CaNi2AgZn2 in P-3m1 | AM05 | energy of formation -0.10 eV per atom
NaLaHfO4 in P4/nmm | MACE-MPA-0 (machine-learned potential) | energy of formation -3.23 eV per atom